Crystal	Symmetry	Case	Method	Remark	Result
Sr2Pt3Zn6	P-62m	(10-10) surface, 6.7 Å film	r2SCAN+SOC	doubtful	D(E) averaged from about 0.2 eV below to about 0.2 eV above EF 0.402 states/eV per atom
TaPtNiCu	I-4m2	(100) surface, 7.5 Å film	DFT (PBEsol)	-	D(E) averaged from about 0.2 eV below to about 0.2 eV above EF 0.713 states/eV per atom
Hf2IrSi2(100) surface	P4/mbm, no. 127	film thickness 12.4 Å	optPBE-vdW	-	D(E) averaged from about 0.2 eV below to about 0.2 eV above EF 0.352 states/eV per atom
tungsten diphosphide(100) surface	Cmc21, no. 36	film thickness 9.5 Å	HSE06 hybrid DFT	-	D(E) averaged from about 0.2 eV below to about 0.2 eV above EF 0.413 states/eV per atom
MnAsSe(001) surface	P21/c, no. 14	film thickness 8.0 Å	DFT (PBEsol)	-	D(E) averaged from about 0.2 eV below to about 0.2 eV above EF 0.559 states/eV per atom; electron spin polarization in an energy window around EF -21.10 %; largest atomic spin magnetic moment 2.451 μB
Sc3Pt2	P-3m1	-	HSE06 hybrid DFT	-	D(E) averaged from about 0.2 eV below to about 0.2 eV above EF 0.423 states/eV per atom
ordered NiGa0.8Al0.2(101) surface	P4/mmm, no. 123	film thickness 8.5 Å	r2SCAN meta-GGA	-	D(E) averaged from about 0.2 eV below to about 0.2 eV above EF 0.587 states/eV per atom
Ag3Sn(10-10) surface	P63/mmc, no. 194	film thickness 10.3 Å	r2SCAN+rVV10	doubtful	D(E) averaged from about 0.2 eV below to about 0.2 eV above EF 0.393 states/eV per atom
ZrTiSn	I4/mmm, no. 139	-	PBEsol+SOC	-	D(E) averaged from about 0.2 eV below to about 0.2 eV above EF 1.090 states/eV per atom; largest atomic spin magnetic moment 0.331 μB; maximum on-site orbital magnetic moment (absolute value) 0.008 μB
SrPt2GaAl	I-4m2	(100) surface, 6.3 Å film	HSE06 hybrid DFT	-	D(E) averaged from about 0.2 eV below to about 0.2 eV above EF 0.353 states/eV per atom
TiTaGe	I4/mmm, no. 139	-	MGGAC	-	D(E) averaged from about 0.2 eV below to about 0.2 eV above EF 0.495 states/eV per atom
Co4NiAl5	P4/mmm, no. 123	-	r2SCAN meta-GGA	-	D(E) averaged from about 0.2 eV below to about 0.2 eV above EF 0.498 states/eV per atom